1. Pt(001)/P4mm-BaTiO₃(001)/Pt(001) junction in short circuit, 17 cation planes thick, ending in BaO, at -3% biaxial strain, fcc Pt strained to fit the film, single domain, planes counted from the interface that the polarization points away from: r2SCAN+rVV10 (remark: not checked against measurements; an interface reacted) N(EF) in cation plane 13 1.2e-06 per eV per cation, N(EF) in cation plane 14 0.00030 per eV per cation, N(EF) in cation plane 15 0.00012 per eV per cation, N(EF) in cation plane 16 0.0057 per eV per cation, N(EF) in cation plane 17 0.020 per eV per cation
2. tetragonal PbTiO₃(001) film (space group P4mm) between two short-circuited RuO₂-terminated SrRuO₃(001) electrodes, 17 cation planes thick, ending in PbO, cubic perovskite SrRuO3 strained to fit the film, abrupt single-domain model, with Ba in place of all the outermost cations at its top interface, polarized away from the top interface, planes counted from the interface that the polarization points away from: r2SCAN+rVV10 (remark: not checked against measurements) N(EF) in cation plane 13 5e-05 per eV per cation, N(EF) in cation plane 14 0.0013 per eV per cation, N(EF) in cation plane 15 0.0028 per eV per cation, N(EF) in cation plane 16 0.022 per eV per cation, N(EF) in cation plane 17 0.10 per eV per cation